A boron-vacancy complex (B_Si–V_Si) in Si (charge -1, spin 1, about C3v symmetry, nucleus: Si with 4 Si at 2.36 to 2.37 Å, 3.97 Å from the atom with the most spin, mean of 3 alike) was studied in HSE06, where its net spin on the atom (in its Voronoi cell) equals 0.025 electrons, its net s spin on the atom (in its PAW sphere) equals 0.002 electrons, its net p spin on the atom (in its PAW sphere) equals 0.009 electrons and its net d spin on the atom (in its PAW sphere) equals 0.001 electrons.

Within rev-vdW-DF2 on r²SCAN+rVV10 geometries, one He atom in non-crystalline Al₂O₃ (remark: not checked against measurements; a learned potential made the glass) is found to have a barrier to permeation (highest point of the easiest path through the glass, relative to the free gas, median over 5 cells) of 1.61 eV and a barrier to diffusion (highest point of the easiest path through the glass, relative to the lowest site, median over 5 cells) of 1.44 eV.

Within PBE0-D3(BJ)//ωB97X-D3(BJ), the gas-phase dissociation Ru(CO)4(CNMe) → Ru(CO)3(CNMe) + CO (CNMe: methyl isocyanide) (remark: not checked against measurements) is found to have a bond dissociation energy at 0 K of 1.45 eV.

the reaction Al(CH3)2ClF* + RuF4* → Ru(CH3)F4* + Al(CH3)ClF* on Al-terminated RuAl(100) was studied in optB88-vdW//rev-vdW-DF2 (remark: the same calculation in rev-vdW-DF2 missed its lab check; the barrier may be too low, as DFT didn't follow the whole path), where its activation barrier from the separately adsorbed reactants equals 0.99 eV.